Compound; Symmetry; Theory; Result
Cu7Ga; Fm-3m; DFT (r2SCAN); "volumetric mass density 9.051 g/cc; ⟨dNN⟩ 2.555 angstrom; cell parameter a 7.228 angstrom; average nearest-neighbor distance at the 12-coordinate Ga site 2.555 angstrom"
ZrPtGeSi; Pmn2_1; DFT (r2SCAN); "volumetric mass density 9.351 g/cc; ⟨dNN⟩ 2.537 angstrom; cell parameter a 3.985 angstrom; lattice constant b 6.224 angstrom; c-axis lattice parameter 5.542 angstrom"
CdHg3Te4; P-43m; DFT (r2SCAN); "volumetric mass density 7.168 g/cc; ⟨dNN⟩ 2.843 angstrom; cell parameter a 6.571 angstrom; average nearest-neighbor distance around Cd (CN = 4) 2.840 angstrom; average nearest-neighbor distance around Hg (CN = 4) 2.847 angstrom"
ScMoN3; Ama2; DFT (r2SCAN); "volumetric mass density 4.643 g/cc; ⟨dNN⟩ 1.898 angstrom; cell parameter a 3.582 angstrom; lattice constant b 14.38 angstrom; c-axis lattice parameter 5.080 angstrom; average nearest-neighbor distance at the 6-coordinate Sc site 2.261 angstrom"